Simulation summary

Within TM, a neutral vanadium monovacancy (v(V)) (site 1 of 2) in vanadium hafnium tantalum carbide VHfTaC3 (P3m1, no. 156) (48-atom simulation cell, with respect to the elemental phases) (remark: doubtful: it includes the strain energy of another functional's geometry) is found to have a defect formation energy of 5.95 eV.
Within r²SCAN, Y replacing Sc (YSc) in pyrochlore Sc2Mn2O7 (1 out of 8) is found to have an energy of substitution of -0.40 eV.
Within rVV10, Sb replacing Si (SbSi) (site 3 of 3) in cobalt nickel silicide Co2Ni3Si10 (I4/mmm, no. 139) (with 10% antimony) is found to have a density of electronic states g(E) within roughly 0.4 eV on either side of the Fermi level of 0.294 states/eV per atom.
Hf replacing Zn (HfZn) in wurtzite ZnTe (P63mc, no. 186) (1 out of 18) was studied in r²SCAN, where its cell parameter a equals 4.338 Å, its unit cell dimension c equals 7.132 Å, its ⟨d⟩ from the doped site to its 4 NNs equals 2.802 Å and its change in average atomic volume equals 1.613 %.
The (10-10) surface of Ca-Pd-Al compound Ca2PdAl3 (P63/mmc, no. 194) (slab thickness = 4.8 Å) was studied in vdW-DF3-opt2 (remark: doubtful: it includes the strain energy of another functional's geometry), where its specific surface energy equals 1.02 J/m2.
The neutral H interstitial (H(i)) in Y4N2STe2 (C2/m, no. 12) (27-atom simulation cell, with respect to the elemental phases) was studied in SevenNet-l3i5 (machine-learned potential), where its defect formation energy equals 0.22 eV.
A neutral Zn monovacancy (VZn) in Cd2Zn2S3Se (Amm2, no. 38) (32-atom host supercell) was studied in AM05, where its computed width of the largest electronic gap close to EF equals 1.264 eV and its computed highest occupied to lowest unoccupied eigenvalue gap equals 0.000 eV.
A two-dimensional crystal of hafnium tin sulfide Hf3SnS8 (P2/m, no. 10) (2-layer stack) was studied in r2SCAN+D3(BJ), where its computed lowest direct band-gap energy E_dir equals 1.747 eV.
Within HSE, the (1 0 0) surface of Cd3Zn2S3Se2 (Imm2, no. 44) (slab thickness = 6.0 Å) is found to have a mean nearest-neighbor separation of 2.430 Å, a vertical distance between the film's topmost and bottommost nuclei of 4.640 Å and a minimum nearest-neighbour distance of 2.313 Å.
Substitutional Nb (NbBi) in rhombohedral Bi (1 out of 32) was studied in GGA-PBEsol, where its density of electronic states g(E) within roughly 0.4 eV on either side of the Fermi level equals 0.477 states/eV per atom.
ordered AlAs0.75P0.25 (Pm-3m, no. 221) was studied in GGA-PBEsol, where its modulus of rigidity (Hill average) equals 31.97 GPa, its VRH Young's modulus equals 86.09 GPa, its mixing enthalpy with respect to Fm-3m AlAs and Fm-3m AlP equals 14.14 meV atom⁻¹, its ν (Hill average) equals 0.346, its polycrystalline P-wave velocity equals 5.626 km s⁻¹ and its transverse sound velocity vt of the polycrystalline aggregate equals 2.729 km s⁻¹.
Cd replacing Mn (CdMn) in AlB2-type MnB2 (1 out of 8) was studied in HSE, where its energy of substitution equals 3.90 eV.
A neutral Se vacancy (4-fold site) in Ti4MnSe8 (I-4m2) (26-atom cell) was studied in r²SCAN, where its density of electronic states g(E) within roughly 0.4 eV on either side of the Fermi level equals 0.400 states/eV per atom, its spin polarization near the Fermi level equals 65.53 %, its total magnetization of the cell equals 15.94 Bohr magnetons and its largest atomic spin magnetic moment equals 4.425 Bohr magnetons.
C substituting for N (site 2 of 7) in Sc4Al3N7 (R3m) (14.3% C) was studied in GGA-PBEsol (remark: doubtful), where its total magnetization of the cell equals 0.092 Bohr magnetons and its largest atomic spin magnetic moment equals 0.059 Bohr magnetons.
The (010) surface of Ba2AuCu (Amm2) (11.3 Å film) was studied in HSE, where its computed bandgap energy equals 0.00 eV.
Fe replacing Cu (FeCu) in Sc-Co-Cu-Sn compound ScCoCuSn (F-43m, no. 216) (1 out of 8) was studied in DFT-LDA, where its density of electronic states g(E) within roughly 0.4 eV on either side of the Fermi level equals 0.703 states/eV per atom.
Within HSE, a neutral O interstitial in GdSiO (C2/m) (24-atom cell, from the pure elements) (remark: doubtful: it includes the strain energy of another functional's geometry) is found to have a defect formation energy of -4.03 eV.
The (1 0 0) surface of Ta-Pt-Ni compound TaPt2Ni (Pmmn, no. 59) (slab thickness = 8.8 Å) was studied in r²SCAN, where its specific surface energy equals 2.21 J/m2.
Within GGA-PBEsol, the Zr-Cu-Ga compound Zr6CuGa2 (P31m, no. 157) is found to have a density of electronic states g(E) within roughly 0.4 eV on either side of the Fermi level of 1.118 states/eV per atom.
NbV3Te8 (R-3m) was studied in HSE06+D3(BJ) (remark: doubtful: it includes the strain energy of another functional's geometry), where its ΔEf equals -0.48 eV per atom.
A neutral Al monovacancy (VAl) (site 1 of 3) in Mg-Y-Pd-Al compound MgY2Pd3Al4 (P-4m2, no. 115) (30-atom simulation cell, with respect to the elemental phases) was studied in HSE (remark: doubtful: it includes the strain energy of another functional's geometry), where its defect formation energy equals 1.80 eV.
Mg3Ni4P4 (C2/m) was studied in AM05, where its density of electronic states g(E) within roughly 0.4 eV on either side of the Fermi level equals 0.423 states/eV per atom.
Within r2SCAN+rVV10, a neutral As monovacancy (VAs) in barium manganese iron arsenide BaMnFeAs2 (I-4m2, no. 119) (25-atom simulation cell, with respect to the elemental phases) (remark: doubtful: it includes the strain energy of another functional's geometry) is found to have a defect formation energy of 2.61 eV.
Ca replacing Sc (CaSc) in scandium silver cobalt fluoride ScAg2CoF7 (Imma, no. 74) (1 out of 4) was studied in r²SCAN (remark: not the ground state; doubtful: the cells may be in different spin or electronic states, so their differences needn't come from the stated change), where its change in average atomic volume equals 0.829 %.
Rb2GeBr2I2 (I4/mmm, no. 139) was studied in TM, where its direction-averaged hole mass mh (harmonic mean) equals 0.199 m_0.
Within PET-OMAD-S (machine-learned potential), ZnCP2 (I-42d, no. 122) is found to have a modulus of rigidity (Hill average) of 11.15 GPa, a VRH Young's modulus of 30.13 GPa, a C11 of 34.30 GPa, a C12 of 23.84 GPa, a C13 of 35.75 GPa and a C33 of 93.61 GPa.
The (1 1 0) surface of Ti-Ni-Au compound Ti2NiAu (P4mm, no. 99) (slab thickness = 8.9 Å) was studied in HSE (remark: doubtful: it includes the strain energy of another functional's geometry), where its specific surface energy equals 1.67 J/m2.
The neutral O interstitial (O(i)) in Cu-In compound Cu2In (Cmcm, no. 63) (36-atom host supercell, Cu-rich regime) was studied in r²SCAN, where its defect formation energy equals -1.12 eV.
Within SevenNet-0 (machine-learned potential), the (1 0 0) surface of NiAsS (Pca21, no. 29) (slab thickness = 5.6 Å) is found to have a specific surface energy of 0.34 J/m2.
Within r²SCAN, the titanium tungsten oxide TiWO4 (C2/m, no. 12) is found to have an atomic volume of 12.3 Å³ per atom.
Sb replacing Te (SbTe) in ordered ZnSe0.75Te0.25 (Amm2, no. 38) (1 out of 4) was studied in r²SCAN (remark: doubtful), where its energy of substitution equals 1.73 eV.
Within r²SCAN, Mg replacing Zn (MgZn) in Pt-Cu-Zn compound Pt9CuZn2 (P4/mmm, no. 123) (1 out of 8) is found to have a density of electronic states g(E) within roughly 0.4 eV on either side of the Fermi level of 0.731 states/eV per atom.